Simulation summary

compound	space group	system	functional	remark	result
C	Fd3̄m	Sn_C–Al_C complex, charge 0, spin 1/2, about Cs symmetry, nucleus: Al with 9 C at 1.76 to 2.25 Å and 1 Sn at 2.32 Å, part of the defect, 1.76 Å from the atom with the most spin	HSE06	the isotropic part lacks core polarization	principal ²⁷Al hyperfine coupling of smallest magnitude -36.8 MHz; principal ²⁷Al hyperfine coupling of second-largest magnitude -61.3 MHz; principal ²⁷Al hyperfine coupling of largest magnitude -62.9 MHz
the gas-phase protolysis Ta(OH)Br4 + H2O → Ta(OH)2Br3 + HBr	-	-	ωB97X-D3(BJ)	-	entropy change of the reaction at 298 K and 1 bar -8.2 J/(mol K); ZPE correction to ΔH_rxn -5.9 kJ mol⁻¹
non-crystalline In-Zn oxide of metal composition In:Zn = 1:3	-	Zn atom (bonded to 4 O; 3.19 Å from the defect) at an O vacancy holding one H (charge -1; as H on metal; the missing O was bonded to 1 In and 3 Zn; nearest metals Zn at 1.3 Å, In at 2.0 Å, Zn at 2.1 Å, Zn at 2.3 Å and Zn at 3.1 Å)	LAK on r2SCAN geometries	such values missed their lab check; a learned potential made the glass; it may ionize in a larger cell; metals trap two of the electrons, and in HSE06 such forms are almost never as stable as charge +1	zinc-67 quadrupolar coupling C_Q 27.8 MHz
bare (010) surface of NiSi (space group Pnma, b < a and b < c)	-	Cl atom (bonded to P) of intact adsorbed PCl3, coverage 0.89 per nm²	r2SCAN ΔSCF on r2SCAN+rVV10 geometries	its lab check passed, but had no case like this; the thin slab distorts; the surface is metastable, as it has a lower form; at best metastable, as a reacted form is lower	Cl 2p3/2 BE (vs. E_F, one-point calibration to experiment) 198.67 eV
bare β-Mo2N(001)	-	ordered monolayer of the thiol C8H18S (R-SH → RS* + ½ H2, R = octyl), 3.69 molecules per nm², 2 per cell	rev-vdW-DF2	this kind of calculation missed its lab check; r2SCAN+rVV10's magnetism here may be an artefact; such changes were mostly too negative	Φ_coated − Φ_uncoated -0.99 eV
(100) surface of aluminum, initially bare, with 18.9 chlorine atoms added per square nanometer	-	recoil ejection of AlCl2 from the surface, kick along the outward normal to the group AlCl2 as a whole, which has 2 Al-Cl bonds to the surface and whose Al lies 1.30 Å below the highest atom, 1.27 nm² cell at 0 K, one trajectory after a recoil of 2.353 eV, the departing fragment being the kicked atoms with any ligands that hung on them, less any that have broken away	r2SCAN molecular dynamics	may be off, as the trajectory didn't conserve energy well	highest inward force on the departing fragment 1.83 eV/Å; Δz of the departing fragment at the maximum restoring force 0.76 Å
dissociation of adsorbed (CH₃)₂NNH₂ to adsorbed N(CH₃)₂ and NH₂ on the Ru(0001) surface with PF₃ preadsorbed at a coverage of 2.9 nm⁻²	-	1.02 nm² cell	RPBE//rev-vdW-DF2	-	energy barrier for the surface reaction from the adsorbed initial state 0.48 eV; transition-state energy relative to that on the clean surface, both referenced to the gas phase 0.05 eV
a shorted capacitor of polar (Pca21) Hf0.5Zr0.5O2 (001) between Rh(110) electrodes	-	8 cation planes thick, ordered alloy, fcc Rh strained to fit the film, abrupt single-domain model, polarization counted from cubic fluorite, polarized from bottom to top, with one O moved from the film's outermost layer into the electrode at the bottom interface, one per 79 Å², neutral cell	PBEsol with a finer k-mesh on r2SCAN+rVV10 geometries	the same calculation in r2SCAN+rVV10 missed its lab check; an electrode reconstructed; the defect may be spread over several sites	energy to transfer that O atom into the electrode 2.96 eV
2H-MoS₂:Se (P63/mmc, [Se] = 3.7×10²⁰ cm⁻³, 1% of S sites)	-	bulk layered crystal, periodic array of neutral dopants, at the undoped r2SCAN+rVV10 lattice	r2SCAN+rVV10	not checked against measurements	average relative lattice constant change expected on relaxing the supercell 0.054 %; c-axis strain ε_c for an unconstrained cell 0.086 %; relative change in lattice parameter perpendicular to c at zero stress 0.038 %; doping-induced linear strain coefficient β (ε = βN) 1.47 Å³; calculated band gap change due to dopant-induced lattice strain alone 0.004 eV
zircon (ZrSiO₄)	-	V_Si defect, net spin 1 μB at charge -1 and 0 μB at charge -2, in a metastable form at charge -1	HISS	one charge is never the lowest (negative U); such barriers missed their lab check, and real ones can be far lower	classical thermal barrier for electron capture from the 1D configuration-coordinate model, starting charge state -1 1.35 eV; nonradiative electron capture barrier in the Marcus approximation, charge state -1 before capture 0.48 eV; hole capture barrier from Marcus theory (initial charge state -2) 0.36 eV
gaseous BH2(OiPr)	-	name: isopropoxyborane	binary-encounter-Bethe (BEB) theory on G0W0 levels//ωB97X-D3(BJ)	not checked against measurements	total electron-impact ionization cross section at 100 eV 12.4 Å²; total electron-impact ionization cross section at 200 eV 9.92 Å²; total electron-impact ionization cross section at 500 eV 5.86 Å²; total electron-impact ionization cross section at 1000 eV 3.56 Å²
monolayer H-MoTe2 on a polar monolayer of α-In2Se3	-	2×2 on √3×√3 cells, rotated by 30°, the polar layer strained to fit, the polar layer's dipole towards H-MoTe2, which lies on its fourfold side	rev-vdW-DF2	not checked against measurements	electric potential of the vacuum above relative to the vacuum below 1.237 V